Computed values

formula  symmetry  system  experiment  functional  result
Ga1 N1 O4 Sn1  Pc, monoclinic  -  -  r2SCAN+rVV10  ρ_calc 5.12 g/cc; ΔE vs. competing phases 28 meV per atom; crystal binding energy relative to isolated atoms 4.85 eV per atom
Hf2 Si1  Fddd, orthorhombic  -  Hf2 Si1 (C16, I4/mcm): density = 11.7 g/cm³ (X-ray density)  r2SCAN meta-GGA  ρ_calc 11.45 g/cc; ΔE vs. competing phases 20 meV per atom; crystal binding energy relative to isolated atoms 6.57 eV per atom; DOS(EF) 0.36 per eV per atom
Al1 N1 O4  P6₃/m, hexagonal  (101̄1)-oriented surface  -  r2SCAN meta-GGA  surface formation energy 0.48 J m⁻²
Ag1 Ru1 S3  P2₁/c, monoclinic  -  -  r2SCAN+rVV10  ρ_calc 6.15 g/cc; ΔE vs. competing phases 47 meV per atom; crystal binding energy relative to isolated atoms 4.26 eV per atom; DOS(EF) 0.16 per eV per atom